Task: estimate the PBEsol result for L10 PdAu (remark: doubtful: it includes the strain energy of another functional's geometry).
Answer: energy of mixing from Pd and Au in the Fm-3m structure -81.04 meV/atom